According to r2SCAN-D4//ωB97X-D3(BJ), the silylation channel of the gas-phase SnCl4 + Si2Cl6 reaction leading to Sn(SiCl3)Cl3 + SiCl4 (remark: not checked against measurements) has a ΔH‡ (298 K, singlet path, vs. separated reactants) of 251.7 kJ/mol.
At the RPBE//rev-vdW-DF2 level, the reaction Cu(hfac)(cod)* → Cu(cyclo[CCH2CH2CHCHCH2CH2CH])(hfac)* + H* on Al-terminated θ-CuAl2(001) (cod: 1,5-cyclooctadiene, hfac: hexafluoroacetylacetonate) (remark: this method puts whole depositions too far uphill; a bond is so stretched that an adsorbate may be little more than its pieces; the surface itself rearranges) shows a reaction energy relative to isolated adsorbed species, without coadsorbate interactions of -0.18 eV.
According to HSE, nitrogen on the oxygen site near the interface of a-HfO2 on a-InGa3Zn2O8 (1.1 Å into the amorphous HfO2 from interface 1, at a site bonded to 3 Hf) (remark: one site in one model; a metastable level; includes a wider rearrangement of the stack; not converged with the cell's size; this method missed its lab check) has a +4/+3 trap level above the valence band edge of amorphous InGa3Zn2O8 of 2.76 eV, a thermodynamic transition level (+4/+3), energy below the conduction band minimum of amorphous InGa3Zn2O8 of 0.10 eV, a +4/+3 trap level above the valence band edge of amorphous HfO2 of 2.21 eV, a thermodynamic transition level (+4/+3), energy below the conduction band minimum of amorphous HfO2 of 3.34 eV, a +3/+2 trap level above the valence band edge of amorphous InGa3Zn2O8 of 2.78 eV and a thermodynamic transition level (+3/+2), energy below the conduction band minimum of amorphous InGa3Zn2O8 of 0.08 eV.
At the r2SCAN+rVV10 level, the etch step CHF3(g) → CHF2 (on 1 P) + F (on 1 In) (CHF3 breaking its C-F bond) on bare (110) facet of InP (1.47 nm² cell) shows a Bader charge on the reacting In atom in the transition state of 1.11 e, a Bader charge on the reacting P atom in the transition state of -0.85 e, a Bader charge on the reacting C atom in the transition state of 1.61 e and a Bader charge on the reacting F atom in the transition state of -0.69 e.
According to HSE06 on r2SCAN+rVV10 geometries, polar o-Hf0.5Zr0.5O2 with 12.5% of the cations replaced by Tm and 3.12% of the O sites left vacant as compensation (stress-free, one quasi-random Hf14Zr14Tm4O62 cell, uniform polarization reversal with oxygen crossing the cation planes, through Pbcm) (remark: not checked against measurements) has a ΔEsw (switching barrier) of 192.1 meV per formula unit.
According to HSE06 ΔSCF on r2SCAN geometries, Se on C's site in 4H-SiC in P63mc (4H polytype, charge +2, on the C site with 4 Si at 1.89 Å, atom: C with 4 Si at 1.84 to 1.90 Å, 3.2 Å from the defect) (remark: such values missed their lab check) has a C 1s BE shift referenced to the same crystallographic site in the pristine host of 0.92 eV and a ΔEB(C 1s) relative to the perfect-crystal C site average of 0.89 eV.
At the PBEsol on r2SCAN geometries level, zirconium interstitial in amorphous HfO2 (charge 0, mean over cells' lowest sites) (remark: not checked against measurements; a learned potential made the glass; charge or spin leaves the guest in some cells; the glass settled further in some cells; this method may prefer other sites) shows a dissolution energy relative to bulk Zr of 0.78 eV and a dissolution energy with respect to a free Zr atom of -6.00 eV.
At the PBEsol ΔSCF on r2SCAN geometries level, the vacancy-Si pair (v_Y–Si_Y) in cubic yttrium(III) oxide in Ia-3 (charge -2, on the Y site with 6 O at 2.25 to 2.33 Å, atom: Si with 4 O at 1.64 to 1.69 Å, part of the defect) (remark: such values missed their lab check; the frozen core may make Si's shifts 10 to 20% too large) shows a Si 2p core-level binding energy shift relative to substitutional Si on the Y site in charge state +1 of -0.81 eV.
At the BEEF-vdW + harmonic transition-state theory on rescaled rev-vdW-DF2 geometries and vibrations level, inward diffusion of F at the Si-terminated tetragonal MoSi2(112) surface (the most weakly bound atom of an adsorbed layer of 9.7 F atoms/nm² (8 per cell), with the others left on the surface, from its most stable site up to 2.15 Å deep to that 2.15 to 4.3 Å deep) (remark: not checked against measurements; a whole plane shifted sideways, so it may depend on the slab's size; a lower route may have been missed) shows a log10 k (k in s⁻¹) at 200 °C of -0.9, a log10 k (k in s⁻¹) at 300 °C of 1.5 and a log10 k (k in s⁻¹) at 400 °C of 3.2.
At the r2SCAN+rVV10 level, the band of the symmetric N-H stretch of weakly hydrogen-bonded NH2 bonded to Ga (one mode per cell) at the reacting site after the step N-H* + HfCl4 → N-HfCl3* + HCl on GaN(10-10) with NH2 and H coadsorbed one per site on all first-layer Ga and N atoms respectively (1.0 nm² cell) (remark: the product may have lower forms) shows a band position (harmonic approximation) of 3448 cm⁻¹ and a harmonic band position after H → D exchange of 2494 cm⁻¹.
At the r²SCAN level, Sr on Hf's site next to a vacancy of O in monoclinic HfO2 in P21/c (on the O site with 3 Hf neighbours at a mean 2.08 Å, net spin 0 μB at charge +2 and 1 μB at charge +1, in a metastable form at charge +1) (remark: one charge is never the lowest (negative U); the host also self-traps holes; such values missed their lab check) shows a free-to-bound emission linewidth at 0 K (hole capture in charge state +1) of 0.50 eV.
At the GGA-PBEsol level, the band of the antisymmetric C-H stretch of CH3 bonded to Mo and Si (2 modes per cell) at the reacting site after the step SiMe3(NMe2) → SiMe3* + NMe2* on adsorbate-free Mo(110) (1.1 nm² cell) (remark: the product may have lower forms) shows an avg. bond length (stretching bonds) of 1.103 Å.
According to PBEsol on r2SCAN geometries, Sn substituting for Zr in ZrSi2 (zirconium disilicide) in Cmcm (rich limits set by the pure elements or spontaneous vacancies, ignoring other compounds) (remark: not checked against measurements) has a solution energy of Sn under Zr-rich conditions, relative to bulk Sn of 5.11 eV and a solution energy of Sn under Si-rich conditions, relative to bulk Sn of 2.83 eV.
According to CCSD(T)//ωB97X-D3(BJ), the gas-phase ligand exchange YCl3 + SiH3N(CH3)2 → Y(N(CH3)2)Cl2 + SiH3Cl (remark: not checked against measurements) has a ΔrH(298 K) of 64.5 kJ/mol.
At the optB86b-vdW on r2SCAN geometries level, Ta_i diffusion in Nb2N (niobium subnitride) in P-31m (remark: not checked against measurements; a lower, disordered structure isn't counted) shows a ΔE (true interstitial − most stable form, on a host atom's site) of 0.33 eV.
At the r2SCAN+rVV10 level, one HF molecule in vitreous GeSe2 (at one cell's bottleneck, centred 2.07 Å from the nearest atom of the undisturbed glass, closest contact H to Se 2.05 Å, at the transition state) (remark: a learned potential made the glass; a lower path may be missing) shows a harmonic vibrational frequency of the guest's highest mode with the glass atoms frozen of 3290 cm⁻¹, a harmonic vibrational frequency of the guest's 2nd highest mode with the glass atoms frozen of 540 cm⁻¹, a harmonic vibrational frequency of the guest's 3rd highest mode with the glass atoms frozen of 510 cm⁻¹, a 4th highest harmonic frequency of the guest (host atoms fixed) of 280 cm⁻¹ and a 5th highest harmonic frequency of the guest (host atoms fixed) of 70 cm⁻¹.
According to GGA-PBEsol, Ti diffusion along the Σ3(112)[1-10] symmetric tilt GB in bcc W (remark: the same calculation in r2SCAN missed its lab check) has an E(substitutional Ti) − E(most stable Ti state there) of 0.00 eV and an energy of the Ti–vacancy pair on the W lattice sites above the Ti ground-state configuration there of 3.10 eV.
According to r²SCAN, the H-N pair (H_i–N_C) in C (carbon) in Fd-3m (charge +1, C3v symmetry, atom: the defect's N, with 1 H and 3 C as neighbours) has a highest single-atom vibrational wavenumber with all other atoms frozen of 1007 cm⁻¹, a second-highest vibrational wavenumber from the single-atom partial Hessian (all other atoms frozen) of 897 cm⁻¹ and an Einstein wavenumber along the softest principal axis (all other atoms fixed) of 879 cm⁻¹.
At the LAK on r2SCAN geometries level, a Ga atom (bonded to 5 O; 3.69 Å from the defect) at an O vacancy (charge +2; the missing O was bonded to 3 Ga; nearest metals Ga at 1.9 Å, Ga at 2.2 Å, Ga at 2.3 Å, Ga at 3.0 Å and Ga at 3.5 Å) in amorphous oxide of Ga and Zn in the atomic ratio 5:1 (remark: such values missed their lab check; a learned potential made the glass) shows a ⁷¹Ga C_Q of -17.1 MHz.
According to PBEsol ΔSCF on r2SCAN+rVV10 geometries, a surface Cu atom (bonded to 9 Cu, and to Ta of the adsorbate; 0.1 Å above the adsorbate-free surface's top heavy atom) beside the adsorbed product of the step Ta(NMe2)5 → Ta(NMe2)4* + NMe2* on adsorbate-free Cu(111) (coverage 1.14 per nm²) (remark: its lab check passed, but had no case like this; the product may have lower forms) has a Cu 2p3/2 binding energy (referenced to the Fermi level, calibrated to one measured line) of 932.55 eV and a ΔEB(Cu 2p3/2) relative to the substrate line of -0.26 eV.
According to r2SCAN ΔSCF, an O atom (bonded to 2 Ta at 1.88 to 1.97 Å with an angle of 138°; 2.5 Å from the defect's centre; 4.1 Å into the amorphous Ta2O5 from the electrode's outer plane) at interstitial O (1.8 Å into the amorphous Ta2O5 from the electrode's outer plane) in a stack of a-Ta2O5 between two TiN(001) contacts (5.2 extra O/nm²) (remark: atoms' shifts narrowly missed their lab check; one small model of the interface; includes a wider rearrangement of the stack; the oxide's binding energies are probably too high) has an O 1s BE (vs. EF, calibrated to one measured line) of 530.19 eV.
According to HSE06-D3(BJ)//r2SCAN+rVV10, the reaction O-Co(C5H5)* + HCOOH → O-Co(O2CH)* + CpH (co-reactant's ligand exchange; following O-H* + CoCp2 → O-Co(C5H5)* + CpH; the grafted Co is bonded to one O and one OH of the surface) on α-cristobalite SiO2(101) with 4.9 single silanols per nm² (1.63 nm² cell) (remark: r2SCAN+rVV10 missed its lab check on barriers; a lower path may exist; a spin crossing wasn't calculated; its electronic state is in doubt; the reference surface isn't in its lowest form) has an activation barrier from the adsorbed state of 0.43 eV, an energy of the transition state above the separated reactants of -0.37 eV and an energetic span of the reaction path, desorption included (largest rise from any state to a later one) of 0.43 eV.
At the r²SCAN level, a freestanding 0.36-nm-thick (101)-oriented thin film of Ru2Al3 in I4/mmm (6 atomic layers, both faces Al-terminated and cut 0.58 Å above the next Al layer) (remark: this method missed its lab check on elements' work functions; partly reconstructed from the ideal cut) shows a work function of 3.76 eV.
According to LAK on r2SCAN geometries, an O atom (bonded to 3 In; 3.86 Å from the defect) at an O vacancy (charge +2; the missing O was bonded to 2 In and 2 Zn; nearest metals Zn at 2.1 Å, In at 2.2 Å, In at 2.4 Å, Zn at 3.1 Å and In at 3.8 Å) in non-crystalline In–Ga–Zn oxide with [In]:[Ga]:[Zn] = 3:1:1 (remark: such values missed their lab check; a learned potential made the glass) has an oxygen-17 quadrupolar coupling C_Q of 3.68 MHz.